{"formula": "amorphous Al₂O₃/amorphous In₃GaZn₂O₈ heterostructure", "case": "O vacancy with added N (charge +1; 7.0 Å into the amorphous In3GaZn2O8 from the interface; nearest its centre are N at 0.0 Å, O at 1.5 Å and In at 2.2 Å) in a stack", "xc": "PBEsol on HSE06 geometries", "remark": "atoms' shifts narrowly missed their lab check; one small model of the interface; includes a wider rearrangement of the stack", "defect-induced initial-state O 1s core-level shift for one atom 3.1 Å from the defect center [eV]": 0.03, "defect-induced initial-state Zn 2p core-level shift for one atom 3.1 Å from the defect center [eV]": 0.50, "defect-induced initial-state In 3d core-level shift for one atom 3.3 Å from the defect center [eV]": 0.11, "defect-induced initial-state O 1s core-level shift for one atom 3.3 Å from the defect center [eV]": 0.37, "defect-induced initial-state Zn 2p core-level shift for one atom 3.3 Å from the defect center [eV]": 0.52, "defect-induced initial-state In 3d core-level shift for one atom 3.4 Å from the defect center [eV]": 0.07}
{"formula": "gaseous Pt(C2H4)(CO)3", "case": "name: tricarbonyl(ethylene)platinum", "xc": "binary-encounter-Bethe (BEB) theory on G0W0 levels//ωB97X-D3(BJ)", "remark": "not checked against measurements", "total EI cross section (70 eV) [Å²]": 21.4, "total EI cross section (100 eV) [Å²]": 21.2, "total EI cross section (200 eV) [Å²]": 17.5, "total EI cross section (500 eV) [Å²]": 10.6, "total EI cross section (1000 eV) [Å²]": 6.53}
{"formula": "gaseous Al(C5Me5)", "case": "name: (pentamethylcyclopentadienyl)aluminium", "xc": "binary-encounter-Bethe (BEB) theory on G0W0 levels//ωB97X-D3(BJ)", "remark": "not checked against measurements", "position of the maximum in the electron ionisation cross-section [eV]": 66}
{"formula": "In vacancy near the interface of Al₂O₃ on In-terminated InP(001)", "case": "interface 1 (Al₂O₃ on the upper cation-terminated (001) face of InP), 0.2 Å into InP, bonded to 3 O + 2 P", "xc": "HSE06", "remark": "one site in one model; the defect moves or rebonds away from this site", "M_tot (spin) for charge state +2 [μ_B]": 1, "closest O···P approach across the vacancy at charge state +2 [Å]": 1.51, "Hirshfeld spin population of the most spin-polarized atom, P, charge state +2 [μ_B]": 0.46}
{"formula": "the third transition state in the aqueous cleavage of the Ge-Ge bond of Ge(GeH3)(OH)F-GeH3 (a cluster model of germanium) by F⁻", "case": "3 further explicit waters, etchant at 1 mol/L, associative path; at this point: H transfer", "xc": "B3LYP-D4/C-PCM", "Ge(central)–Ge(leaving) bond length [Å]": 4.416, "imaginary-mode frequency νi (magnitude) [cm^-1]": 1294}
{"formula": "amorphous In-Zn mixed oxide with a molar In-to-Zn ratio of 2:1", "case": "O atom (bonded to 2 In and 2 Zn; 2.80 Å from the defect) at an O vacancy holding one H (charge +1; as H on metal; the missing O was bonded to 2 In and 2 Zn; nearest metals Zn at 1.8 Å, Zn at 2.0 Å, In at 2.1 Å, In at 3.0 Å and In at 3.7 Å)", "xc": "HSE06 on r2SCAN geometries", "remark": "such values missed their lab check; a learned potential made the glass; includes a lasting rearrangement of the glass; the sign means little, as η is near 1", "NQCC C_Q for ¹⁷O [MHz]": 2.38}
{"formula": "surface reaction CH₃CH₂I_ads → CH₃CHI_ads + H_ads on Rh(111) with 5.0 × 10¹⁴ cm⁻² of preadsorbed I", "case": "1.01 nm² surface supercell", "xc": "rev-vdW-DF2", "remark": "not checked against measurements", "reaction energy at infinite separation of the adsorbed species [eV]": 0.28}
{"formula": "ZrSi₂", "sg": "Cmcm, No. 63", "case": "helium trapped by the silicon vacancy, lowest of the inequivalent Si sites, He coordinated by 4 Zr and 6 Si, vacancy formation included, He from He gas, removed Si referenced to the pure element", "xc": "PBEsol on rescaled r2SCAN geometries", "remark": "not checked against measurements", "heat of solution without zero-point correction [eV]": 2.54, "solution energy with zero-point vibrational energy (ZPVE) evaluated at the r2SCAN level [eV]": 2.60}
{"formula": "gas-phase ion-pair formation e⁻ + SnF(hmds) → Sn(hmds)⁺ + F⁻ + e⁻", "case": "hmds: bis(trimethylsilyl)amido", "xc": "PBE0-D3(BJ)//ωB97X-D3(BJ)", "remark": "not checked against measurements", "thermochemical threshold at 0 K [eV]": 7.59}
{"formula": "amorphous HfO2 between Ti3AlC(001) electrodes", "case": "added O atom (bonded to 1 Al at 1.82 Å and 2 Hf at 2.00 to 2.13 Å; 1.8 Å into the amorphous HfO2 from the electrode's outer plane) at interstitial O (1.8 Å into the amorphous HfO2 from the electrode's outer plane) in a stack", "xc": "PBEsol ΔSCF on r2SCAN geometries", "remark": "atoms' shifts narrowly missed their lab check; one small model of the interface; the stack's own moments are left out; the shift's zero is unsure by a few tenths of an eV", "ΔBE(O 1s) vs. the defect-free a-HfO₂ average at 3–5.5 Å from the metal [eV]": -0.40, "O 1s initial-state BE shift relative to the average for atoms between 3 and 5.5 Å from the metal in pristine amorphous HfO₂ [eV]": -0.31, "screening part of the O 1s XPS chemical shift, measured from the mean line position 3–5.5 Å away from the metal in amorphous HfO₂ with the defect absent [eV]": -0.09}
{"formula": "intermediate formed during Ti–O scission of the TiO₂ model cluster Ti(OH)₃-OTi(OH)₃ by aqueous HCl", "case": "3 further explicit waters, etchant at 1 mol/L, its parts already together, a path on which the metal first binds the new group; at this point: with the bond whole and a new group other than water on the metal", "xc": "ωB97M-V/SMD//B3LYP-D4", "WBI of the Ti–O bond to the leaving group": 0.64, "intrinsic atomic orbital partial charge on the central titanium atom [e]": 1.32, "q_IAO(leaving O) [e]": -0.71, "bond order (Wiberg) of the new Ti–Cl linkage": 0.58}
{"formula": "solid Zr2(C12H22N2Si2)2(NMe2)4", "case": "molecular crystal, space group C2/c, 2 formula units per primitive cell", "xc": "rev-vdW-DF2", "D_calc [g/cm^3]": 1.346, "length of the crystallographic unique axis [Å]": 10.118}
{"formula": "Pt₂Si", "sg": "I4/mmm, No. 139", "case": "self-supporting film (orientation (101), thickness 1.32 nm), 12-atomic-layer slab, Pt-terminated on both sides, unrelaxed spacing of 0.82 Å to the subsurface Si layer", "xc": "PBEsol on rescaled r2SCAN geometries", "remark": "this method missed its lab check on elements' work functions", "work function [eV]": 4.96}
{"formula": "the reaction TiF4(g) + 2 Si2Cl6(g) + 6 H2(g) → TiSi2(s) + 2 SiF2(g) + 12 HCl(g)", "xc": "r2SCAN+rVV10//rev-vdW-DF2", "remark": "this method missed its lab check, putting depositions too far uphill", "electronic energy change of the reaction, ΔE [eV]": 12.03, "Gibbs free energy of reaction at 200 °C and 1 bar partial pressure of each gas [eV]": 8.15, "Gibbs free energy of reaction at 300 °C and 1 bar partial pressure of each gas [eV]": 7.37, "Gibbs free energy of reaction at 400 °C and 1 bar partial pressure of each gas [eV]": 6.60}
{"formula": "Ru(0001) (clean)", "case": "gain peak (mostly the umbrella of CH3 bonded to Pt) in the infrared difference spectrum (after less before, reacting groups only, field normal to the surface, 20 cm-1 line width) of the step Pt(MeCp)Me3 → C9H15Pt* + H* (Pt(MeCp)Me3 dissociates at a C-H bond of the ring's methyl), 1.0 nm² supercell", "xc": "r2SCAN+rVV10", "remark": "such values missed their lab check in r2SCAN+rVV10; the product may have lower forms", "ν̃_harm [cm^-1]": 1281}
{"formula": "amorphous Al₂O₃ with 7.2 OH/nm²", "case": "band of the O-H stretch of hydrogen-bonded OH bonded to two Al (the lower in wavenumber of 2 such; one mode per cell) at the reacting site after the step O-H* + HfCl4 → O-HfCl3* + HCl, 1.1 nm² supercell", "xc": "PBEsol", "remark": "not checked against measurements; one small patch, and a learned potential made the glass; other bonds also changed, which the equation doesn't show; the product may have lower forms", "infrared intensity I⊥ (per cell, field perpendicular to the surface plane) [km/mol]": 0.1}